Simulation summary

| Compound | Symmetry | Method | Result |
|---|---|---|---|
| triclinic Ca7La16BeSn8O48 | P1, no. 1 | a learned potential, on a structure that the potential relaxed and DFT didn't | V_MLIP (MLIP-relaxed geometry, not DFT-relaxed) 14.00 Å³ per atom; MLFF formation energy E_form of the MLFF-optimised structure without DFT re-optimisation -3.186 eV per atom; ML-potential decomposition energy (negative if stable, structure relaxed by the potential and not by DFT) 26 meV per atom |
| rhombohedral CsBiO2 | R-3, no. 148 | HSE06 | calculated band gap Eg 3.26 eV |
| orthorhombic Ca2Pd3O5 | Cccm, no. 66 | r2SCAN | calculated band gap Eg 0.00 eV |
| Ca15Ge9O32 | P1 | r2SCAN | B0 85 GPa |